Calculated properties

Formula	Space group	System	Method	Remark	Result
Au5Ba	P6/mmm	(11-20) surface	r²SCAN+rVV10	-	vacuum work function 4.30 eV
Al4Ti3Zr	P4/mmm	-	DFT-r2SCAN	the magnetic order is undecided	maximum local magnetic moment 0.31 Bohr magnetons; magnetization 0.00 T; Fermi-level spin polarization magnitude 0.00 %; FM stabilisation energy against the most favourable competing order -1 meV per magnetic atom
Ga8Sr8O19	Cm	-	DFT-r2SCAN	-	V/N 13.6 Å³ per atom
monoclinic Mo3Gd2O12	-	-	r²SCAN+U+rVV10	the magnetic order is undecided	maximum local magnetic moment 6.88 Bohr magnetons; magnetization 0.71 T; FM stabilisation energy against the most favourable competing order 0.0 meV per magnetic atom
Mn4YLaSi4	P4/mmm	double counting: fixed, bands: r2scan, kelvin: 600, wavelength: 730	r²SCAN+DMFT at 600 K with a fixed double counting	-	Eg from paramagnetic DMFT optics 0.0 eV; DMFT-calculated reflectivity R at λ = 730 nm 51 %; DMFT-calculated linear absorption coefficient for 730 nm light 49.7 per μm; conductivity spectral weight from 0 to 0.5 eV in DMFT, normalised to its band-theory value 59 %; solar absorptance αs of the smooth metallic surface (DMFT) 48 %; visible light transmittance of a 10 nm metal film (DMFT) 29 %
Ag2Ti	P4/nmm	-	DFT-r2SCAN	-	V/N 17.2 Å³ per atom
PrAsO4	I4_1/a	-	DFT-r2SCAN	-	lattice thermal conductivity along the a axis at 300 K from the Boltzmann transport equation with r2SCAN 9.10 W m-1 K-1; lattice thermal conductivity along the b axis at 300 K (BTE, r2SCAN) 9.10 W m-1 K-1; lattice thermal conductivity κL in the c direction at 300 K from the phonon BTE with the r2SCAN functional 6.63 W m-1 K-1; MFP below which phonons contribute 50% of κ_lat at 300 K (r²SCAN, BTE) 40.0 nm; direction-averaged phonon thermal conductivity of the isotopically pure crystal at 300 K from the Boltzmann transport equation with r2SCAN 8.28 W m-1 K-1; proportion of heat-carrying phonon scattering due to four-phonon interactions in an r2SCAN BTE calculation at 300 K 3.0 %
Sn2RuMg	P4_2/mnm	-	r²SCAN with the gap of HSE06, with independent particles	-	k_film(193 nm) 2.52; n (film, λ = 193 nm) 1.13; film thickness required to reach an optical density of 3 at 193 nm 44 nm
Zr6ON	R32	-	DFT-r2SCAN	-	G-modulus 66 GPa; Young's modulus of elasticity 171 GPa
SnMg2GeP4	I-4	-	evGW0	-	theoretical energy band gap 2.53 eV
Zr3NbC4	Cmmm	-	r²SCAN, for the best-conducting or the mean polarisation	above a zero of ε1 at 1.25 eV that is too damped to count	energy ħω_pl of the lowest plasma resonance (highest-conductivity or mean polarisation) 16.53 eV
double perovskite CuSr2TeO6	-	-	r²SCAN+U	-	phonon mean free path at 50% cumulative lattice thermal conductivity at 300 K (BTE, r2SCAN+U) 11.6 nm; Γ_4ph/Γ_total of heat-carrying phonons at 300 K (r2SCAN+U, BTE) 14.0 %